First-principles data

## α-cristobalite SiO₂(101) with 4.9 single Si-OH groups per nm², reaction O-Co(iPr-amd)* + H2O → O-Co(OH)* + HiPr-amd (co-reactant's ligand exchange; following O-H* + Co(iPr-amd)2 → O-Co(iPr-amd)* + HiPr-amd; the grafted Co is bonded to one O and one OH of the surface; iPr-amd = N,N'-diisopropylacetamidinato), 1.63 nm² surface cell
r2SCAN+rVV10 results
remark: this method missed its lab check on barriers; a lower path may exist; the reference surface isn't in its lowest form; the reference surface relaxed to a lower form
activation energy from the adsorbed state: 0.26 eV
transition-state energy relative to the separated reactants: -0.58 eV
backward barrier from the adsorbed products: 0.36 eV
overall energy barrier including desorption (largest rise from any state to a later one): 1.89 eV

## Cl-covered Ge(001)-2×1, reaction Ge2H6(g) + Cl* → GeH3* + GeH3Cl(g) (exchange with a surface group; the two bonds swap partners) at a surface Ge atom, 2.56 nm² cell
rev-vdW-DF2//r2SCAN+rVV10 results
remark: not checked against measurements; a higher saddle may lie on the way; the saddle covers only a later part of the step
activation energy from the adsorbed state: 1.78 eV
transition-state energy relative to the separated reactants: 1.55 eV
overall energy barrier including desorption (largest rise from any state to a later one): 1.78 eV

## Si(100)-2×1 surface with one NH₂ and one H per dimer and all NH₂ groups aligned on one side of the row, reaction N-H* + Ti(NMe2)4 → N-Ti(NMe2)3* + HNMe2 (first ligand exchange), 1.18 nm² supercell
RPBE//r2SCAN+rVV10 results
remark: r2SCAN+rVV10 missed its lab check on barriers
activation energy from the adsorbed state: 1.25 eV
transition-state energy relative to the separated reactants: 1.79 eV
backward activation energy from the adsorbed product complex: 0.42 eV
overall energy barrier including desorption (largest rise from any state to a subsequent one): 1.79 eV